Calculated properties

crystal & case & theory & Wiberg bond order from Hf to the ligand's carbonyl O & lowest Hf–OH Wiberg bond index & maximum hafnium–hydroxide bond order (Wiberg) & Wiberg bond index between hafnium and the aqua ligand \\
\hline
[Hf(CH4N2O)(OH)4(H2O)] species in an aqueous medium & octahedral, singlet, ligand bound by 1 carbonyl O; ligand, in any protonation state: urea & ωB97M-V/SMD//B3LYP-D4 with no outer waters & 0.36 & 0.74 & 0.79 & 0.29 \\